First-principles data

zinc-blende SiGe (F-43m), Ag on Si's site, an ordered alloy, net spin 1 μB at charge 0 and 2 μB at charge -1
functional: DD-r2SCAN
remark: the spin is unsure
mass-weighted displacement ΔQ between the charge states (0/-1): 1.80 amu^½ Å
largest displacement of an atom between the charge states (0/-1): 0.08 Å